DFT results

a free-standing (011) film of 8 cation layers cut from monoclinic (P21/c) Hf0.5Zr0.5O2 (Hf and Zr in alternate planes, with 3 HF taken up on each face per 38 Å² cell) was studied in r2SCAN on r2SCAN+rVV10 geometries (remark: not checked against measurements), where its surface energy (mean of both faces, relative to the crystal and free HF at 0 K) equals -0.96 J/m2, its energy relative to the bulk monoclinic (P21/c) phase and free HF at 0 K equals -282.0 meV per cation and its energy change from the bare film (per HF taken up, negative if favorable) equals -2.055 eV.